Calculated properties

[PBEsol] orthorhombic ordered ZnSe0.5Te0.25S0.25 [Amm2]: mean atomic volume = 22.9 Å³/atom